Compound, Space group, System, Method, Remark, Isotropic hyperfine coupling to arsenic-75 [MHz], ⁷⁵As anisotropic hyperfine constant b (A∥ = a + 2b) [MHz]
zinc-blende gallium(III) arsenide, -, "complex of a Ga-site vacancy and an As-on-Ga antisite defect, charge 0, spin 1/2, about C1 symmetry, nucleus: As with 3 Ga at 2.41 to 2.45 Å, 3.67 Å from the atom with the most spin", PBEsol on HSE06 geometries, probably depends on the cell's size; the isotropic part lacks core polarization; in a test radical the isotropic part was over 25% off the all-electron value, 98.3, 18.5
wurtzite GaN, P63mc, "As on N's site next to Cd on Ga's site, charge 0, spin 1/2, about Cs symmetry, nucleus: As with 3 Ga at 2.27 to 2.28 Å and 1 Cd at 2.47 Å, part of the defect and with the most spin", DD-PBE0 on HSE06 geometries, the isotropic part lacks core polarization, 20.1, 190